compound, space group, theory, average volume per atom [Å3/atom]
Ba2BiNbO6, Amm2, r2SCAN+rVV10, 17